| crystal | symmetry | system | experiment | theory | remark | result |
|---|---|---|---|---|---|---|
| Pt2MnTa | Fmmm | - | - | DFT-PBEsol | - | near-Fermi-level density of states (DOS, window half-width ≈ 0.4 eV) 0.617 states/eV per atom; spin polarization around the Fermi energy -17.64 %; highest spin magnetic moment among all atomic sites 2.820 μB |
| PtRu2Nb | P4/mmm | +3.38% shear strain between [100] and [001] | - | DFT-HSE06 | - | theoretical energy band gap 0.00 eV |
| MgCd2STe2 | P3m1 | - | - | N12 | without LO-TO splitting | top zone-centre optical mode 273 cm⁻¹ |
| ferroelectric orthorhombic hafnium dioxide | - | - | HfO2 (monoclinic, P21/c): highest zone-centre phonon = 774 cm⁻¹ (highest Raman-active mode, Raman spectroscopy) | DFT-r2SCAN | without LO-TO splitting | top zone-centre optical mode 742 cm⁻¹ |
| ZrPt2Ni | P4/mmm | - | - | DFT-r2SCAN | - | theoretical energy band gap 0.00 eV |
| Pd3Ta | I4/mmm | on the lattice of TaNi3 | - | DFT-r2SCAN | - | near-Fermi-level density of states (DOS, window half-width ≈ 0.2 eV) 0.269 states/eV per atom; average electron speed at the Fermi level 6.621 10⁵ m/s; polarization-averaged intraband plasma energy 5.312 eV; ab-plane unscreened plasma frequency 5.576 eV; Drude plasma frequency for light polarized along c 4.741 eV; ρ0λ averaged over transport directions 13.02 10⁻¹⁶ Ω m² |
| AlMoSi | P3212 | - | - | DFT-PBEsol | - | mean atomic volume 14.1 Å^3/atom |
| GaCuAg2F6 | C2/m | - | - | DFT-HSE06 | doubtful: it relaxed to a cell whose proportions differ from the given one's by over 8% | formation energy -1.81 eV atom⁻¹ |
| In3Sc2YS6 | C2/m | - | - | DFT-PBEsol | - | highest Gamma-point phonon wavenumber of the calculated cell 291.8 cm⁻¹ |
| CuZnLi2Fr2Po4 | C222 | - | - | BLYP | doubtful: it includes the strain energy of another functional's geometry | formation energy referenced to the I-4m2 phases of FrLiZnPo2 and FrLiCuPo2 7.964 meV/atom |
| Ag2WS4 (silver tetrathiotungstate) | I-42m | - | - | SG4 | - | theoretical lowest direct bandgap 1.696 eV |
| ZrSrN2 | R-3m | - | - | DFT-r2SCAN | - | mean atomic volume 14.6 Å^3/atom |
| Ag2Se | Cmcm | - | Ag2Se (P212121): band gap = 0.08 eV (293 K) | mBJ | - | theoretical lowest direct bandgap 1.164 eV |
| Al2In2As3Sb | Cm | - | - | DFT-r2SCAN | - | lowest optical phonon frequency at Γ (imaginary shown as negative) 46.84 cm⁻¹ |
| B3 magnesium selenide | - | +3% biaxial strain in the (001) plane | unstrained MgSe (zinc blende, F-43m): band gap = 4.05 eV (300 K) | vdW-DF | - | theoretical lowest direct bandgap 2.468 eV |
| Ge | P43212 | +1.12% shear strain between [110] and [001] | - | DFT-PBEsol | - | lowest optical phonon frequency at Γ (imaginary shown as negative) 49.09 cm⁻¹ |
| full-Heusler Ru2TiGe | - | - | - | DFT-r2SCAN | - | mean atomic volume 13.8 Å^3/atom |
| BiSbSSe2 | C2/m | - | - | HSE06+D3(BJ) | - | mean atomic volume 25.6 Å^3/atom |
| Rb2PdCuCl6 | Fm-3m | - | - | DFT-PBEsol | - | mean atomic volume 22.7 Å^3/atom |
| In2Sc4O | I4/mmm | - | - | MACE-MPA-0 (machine-learned potential) | - | formation energy -1.14 eV atom⁻¹ |
| AlNiMoW | F-43m | - | - | PET-OMat-S (machine-learned potential) | - | mean atomic volume 14.4 Å^3/atom |
| CuPbAsO4 | P-1 | +0.75% biaxial strain in the (001) plane | - | PET-OMat-S (machine-learned potential) | doubtful: a label or description may not fit the structure that was computed | strain energy 0.277 meV/atom; mean biaxial stress (tension positive) 0.416 GPa |
| Ti2NbZrSi4 | Pm | - | - | DFT-r2SCAN | - | near-Fermi-level density of states (DOS, window half-width ≈ 0.2 eV) 0.443 states/eV per atom |
| TcBaN3 | Cmcm | - | - | HISS+SOC | - | near-Fermi-level density of states (DOS, window half-width ≈ 0.2 eV) 0.241 states/eV per atom |
| SrGeBr | R-3m | - | - | M11-L | - | theoretical energy band gap 0.00 eV |
| Ti5HfN6 | P-6m2 | - | - | DFT-HSE06 | - | mean atomic volume 9.7 Å^3/atom |
| ZnIn2Se4 (zinc indium selenide) | I-4 | - | - | DFT-r2SCAN | without LO-TO splitting | top zone-centre optical mode 215 cm⁻¹ |
| AuKO | I4/mmm | - | - | MACE-MPA-0 (machine-learned potential) | - | formation energy -0.97 eV atom⁻¹ |
| 2H-molybdenum(IV) telluride | - | -1.5% uniaxial strain along [0001] | - | PBEsol on HSE06 bands+SOC | - | direction-averaged μe at 300 K 157.9 cm²/Vs; electron mobility along the stress direction at 300 K 167.8 cm²/Vs; μn (⊥ stress, avg., 300 K) 153.0 cm²/Vs; orientation-averaged mobility of holes at 300 K 88.28 cm²/Vs; 300 K mobility of holes in the loading direction 50.63 cm²/Vs; average μh normal to the stress axis at 300 K 107.1 cm²/Vs |
| AlBN2 | Pm | +1% uniaxial strain along [100] | - | r²SCAN+rVV10 | - | mean atomic volume 9.5 Å^3/atom |
| SnSc2Se4 | Fd-3m | - | - | DFT-r2SCAN | - | mean atomic volume 27.6 Å^3/atom |
| Cs2ZnCl4F | P4/mmm | - | - | DFT-r2SCAN | - | mean atomic volume 31.3 Å^3/atom |